Simulation summary

| compound | system | method | remark | result |
|---|---|---|---|---|
| SiO2 on Si(110) | interstitial H (charge +1; 0.1 Å into the amorphous SiO2 from the interface; nearest its centre are H at 0.0 Å, Si at 1.5 Å and O at 2.4 Å) in a stack | PBEsol on HSE06 geometries | atoms' shifts narrowly missed their lab check; one small model of the interface; atoms move off their sites | defect-induced initial-state Si 2p CLS of a single atom at 2.9 Å from the centre of the defect 1.23 eV; defect-induced initial-state O 1s CLS of a single atom at 3.0 Å from the centre of the defect 0.33 eV; average initial-state Si 2p BE shift due to the defect for 2 atoms 3.1 Å from its center 0.36 eV; defect-induced initial-state O 1s CLS of a single atom at 3.3 Å from the centre of the defect 0.92 eV; defect-induced initial-state Si 2p CLS of a single atom at 3.3 Å from the centre of the defect 0.29 eV; defect-induced initial-state Si 2p CLS of a single atom at 3.4 Å from the centre of the defect 0.34 eV |
| SiO2 on the {0001} faces of 4H-SiC | O vacancy (charge 0; 2.7 Å into the amorphous SiO2 from the interface at the Si face (0001) of 4H-SiC; nearest its centre are Si at 1.3 Å, Si at 1.4 Å and O at 2.3 Å) in a stack | PBEsol on HSE06 geometries | atoms' shifts narrowly missed their lab check; one small model of the interface | defect-induced initial-state Si 2p CLS of a single atom at 1.3 Å from the centre of the defect -0.11 eV; defect-induced initial-state Si 2p CLS of a single atom at 1.4 Å from the centre of the defect -0.18 eV; average initial-state O 1s BE shift due to the defect for 2 atoms 2.3 Å from its center 0.09 eV; defect-induced initial-state O 1s CLS of a single atom at 2.4 Å from the centre of the defect 0.04 eV; average initial-state O 1s BE shift due to the defect for 2 atoms 2.5 Å from its center -0.03 eV; defect-induced initial-state O 1s CLS of a single atom at 2.7 Å from the centre of the defect -0.09 eV |